Calculated properties

bcc W(110) / L12 Al3Sc(111) junction, bottom-up layer order, 12:3 surface-cell ratio, up to 2.6% applied strain, close-packed rows parallel | LAK + Landauer transport (remark: the same calculation in r2SCAN missed its lab check on sharp joins of pure metals; an idealized interface) | specific resistance 2.92 fΩ m² | mean reflection coefficient for electrons arriving from the bottom W layer 68.1 % | average electron reflection probability on incidence from the upper Al3Sc 60.2 % | specific Landauer conductance (per unit area) 0.2193 ×10¹⁵ S/m²